Computed values

LaNiRhGaSb in P4/nmm
functional: DFT-r2SCAN
mean Bader charge (La): 1.56 e
mean Bader charge (Ni): -0.35 e
mean Bader charge (Rh): -1.05 e
mean Bader charge (Ga): 0.27 e
mean Bader charge (Sb): -0.44 e

Ba8In2Si in C2/m
functional: DFT-r2SCAN
remark: metallic, and in good metals electrons carry most of the heat
bulk over shear modulus: 1.63
longitudinal sound speed: 2.50 km/s
transverse sound speed: 1.45 km/s
mean sound speed: 1.61 km/s
Debye temperature: 135 K
minimum lattice thermal conductivity: 0.24 W/(m K)

TiNi12Zn3 in P4/mmm
functional: DFT-r2SCAN
states at the Fermi level: 0.64 per eV per atom

Na3VO2(HIO6)·5H2O in P-1
functional: r2SCAN+rVV10
mean Bader charge (Na): 0.89 e
mean Bader charge (V): 2.27 e
mean Bader charge (H): 0.62 e
mean Bader charge (I): 3.62 e
mean Bader charge (O): -1.19 e

MgCrP2O7 in P-1
functional: r2SCAN+U
magnetisation: 0.38 T

Y12Co6Zn in Im-3
functional: DFT-r2SCAN
magnetisation: 0.025 T
spin polarisation at Fermi level: -20 %

Ca7Sn3N2 in Cmmm
functional: DFT-r2SCAN
remark: metallic, and in good metals electrons carry most of the heat
bulk over shear modulus: 1.23
longitudinal sound speed: 5.29 km/s
transverse sound speed: 3.30 km/s
mean sound speed: 3.64 km/s
Debye temperature: 375 K
minimum lattice thermal conductivity: 0.79 W/(m K)

ScZrZn6 in P-6m2
functional: DFT-r2SCAN
states at the Fermi level: 0.34 per eV per atom

NaTlSn2F6 in R3
functional: r2SCAN+rVV10
electron effective mass: 1.10 electron masses

CaMnO3 in Pnma
functional: r2SCAN+U
quadrupole coupling size (Mn): 2.81 MHz
highest NQR line (Mn): 0.801 MHz

Pt2FeGe in Fmmm
functional: DFT-r2SCAN
largest spin moment within a sphere: 3.00 μB

Tl3Sc2CrSe6 in C2/m
functional: r2SCAN+rVV10
electron density of states mass: 3.6 m_e
effective density of conduction states at 300 K: 1.7e+20 per cm³
distance to the next conduction band of its spin: 0.05 eV
hole mass: 0.28 m_e
hole density of states mass: 0.34 m_e
effective density of valence states at 300 K: 4.9e+18 per cm³